Computed values

## Si3CGe2 (P3m1), at 8 GPa
TPSS results
near-Fermi-level density of states (DOS, window half-width ≈ 0.2 eV): 0.187 states/eV per atom

## Al$_{4}$S$_{3}$Se$_{3}$ (P2/m), +0.75% uniaxial strain along [100]
MACE-MPA-0+D3(BJ) (machine-learned potential) results
volume: 19.7 A^3/atom

## Gd$_9$W$_3$MoP (P6$_3$/mmc)
PBE+U results
unit-cell parameter a: 9.428 Å
unit-cell parameter c: 9.345 Å

## MgZn3O4 (Amm2), -3% uniaxial strain along [010]
PBE results
ΔE vs. the undeformed cell: 4.255 meV per atom
uniaxial normal stress (compression negative): -3.208 GPa

## AsCu$_{6}$S$_{8}$Sb (Pm)
LDA results
near-Fermi-level density of states (DOS, window half-width ≈ 0.4 eV): 0.312 states/eV per atom

## AlGaN$_{2}$ (P3m1), at 0.5 GPa
HSE06@PBE results
calculated energy band gap: 3.99 eV

## RuPtNiSi6 (P3m1)
PW91 results
formation energy per atom: -0.33 eV atom⁻¹

## S$_{2}$SeZn$_{3}$ (P6$_{3}$mc)
Stillinger-Weber (force field) results
energy per atom referenced to the P3m1-ordered phase with 33% unlike pairs: -0.026 meV per atom

## InSbSeTe$_{2}$, isolated sheet
HSEsol results
calculated energy band gap: 1.10 eV

## HfMoN (Pm)
PET-OMat-S (machine-learned potential) results
volume: 13.7 A^3/atom

## Al$_{2}$Ga$_{3}$InN$_{6}$ (P3m1)
PBE results
hole effective mass m$_{h}$* harmonically averaged over directions: 0.621 m₀

## AlIn$_{6}$Sb$_{7}$ (Cm)
PET-OMat-S (machine-learned potential) results
remark: without LO-TO splitting
ω$_{max}$(Γ): 281 cm-1